Calculations on a nitrogen-on-sulfur substitution (N_S) (site 6 of 6) in S6 Se4 Sn4 Ta1 (P3m1) (1 in 18) with r²SCAN+D3(BJ) yield a cell parameter a of 3.651 Å, a cell length c of 29.95 Å, a mean dopant–neighbour distance over the 3 closest atoms of 2.134 Å and a relative variation of the volume per atom of -1.934 %.

Calculations on a rhenium-on-niobium substitution (Re_Nb) in Gd1 Nb1 O4 (C2/c) (25% Re) with PBEsol yield a cell parameter a of 6.983 Å, a length of lattice vector b of 11.01 Å, a cell length c of 5.062 Å, a mean dopant–neighbour distance over the 4 closest atoms of 1.888 Å and a relative variation of the volume per atom of -0.557 %.

Calculations on a silver-on-palladium substitution (Ag_Pd) in Au1 Cu1 Pd1 Sc1 (I-4m2) (1 in 8) with r2SCAN yield a cell parameter a of 3.969 Å, a cell length c of 8.041 Å, a mean dopant–neighbour distance over the 12 closest atoms of 2.840 Å and a relative variation of the volume per atom of 0.628 %.

Calculations on Co3 Fe1 (P-3m1) with PBEsol yield a cell parameter a of 2.450 Å and a cell length c of 15.70 Å.

With r2SCAN, we obtain for an antimony-on-mercury substitution (Sb_Hg) in Ag2 Hg1 S4 Si1 (I-42m) (1 in 4) a cell parameter a of 5.723 Å, a cell length c of 11.14 Å, a mean dopant–neighbour distance over the 4 closest atoms of 2.695 Å and a relative variation of the volume per atom of 1.736 %.

With r2SCAN, we obtain for A15 Fe (Pm-3n) a cell parameter a of 4.578 Å, a density ρ of 7.733 g/cm³, an avg. NN distance rNN of 2.356 Å and a shortest interatomic distance d_min of 2.289 Å. In the lab, Fe (Im-3m) shows a density of 7.9 g/cm³ (99.95% pure).

Calculations on a platinum-on-nickel substitution (Pt_Ni) in Co2 Cu3 Ni2 (R-3m) (25% Pt) with PBEsol yield a cell parameter a of 2.523 Å, a cell length c of 42.95 Å, a mean dopant–neighbour distance over the 12 closest atoms of 2.585 Å and a relative variation of the volume per atom of 4.679 %.

Calculations on In7GaP8 (Fmm2) with r2SCAN yield a cell parameter a of 8.276 Å, a length of lattice vector b of 16.55 Å and a cell length c of 11.68 Å.

With r2SCAN, we obtain for Sn1 Ti2 (I4/mmm) a cell parameter a of 3.471 Å, a cell length c of 9.078 Å, a density ρ of 6.513 g/cm³, an avg. NN distance rNN of 2.867 Å and a shortest interatomic distance d_min of 2.850 Å.

Calculations on a tin-on-titanium substitution (Sn_Ti) in O3 Ti1 V1 (R-3) (1 in 8) with r2SCAN yield a cell parameter a of 5.086 Å, a cell length c of 14.00 Å, a mean dopant–neighbour distance over the 6 closest atoms of 2.066 Å and a relative variation of the volume per atom of 1.583 %.

With r2SCAN, we obtain for an iron-on-hafnium substitution (Fe_Hf) in Hf2 Si1 (I4/mcm) (1 in 16) a cell parameter a of 6.504 Å, a cell length c of 5.167 Å, a mean dopant–neighbour distance over the 15 closest atoms of 3.132 Å and a relative variation of the volume per atom of -1.687 %.

With PBEsol, we obtain for YbNiC2 (Amm2) a cell parameter a of 3.493 Å, a length of lattice vector b of 4.483 Å and a cell length c of 5.911 Å.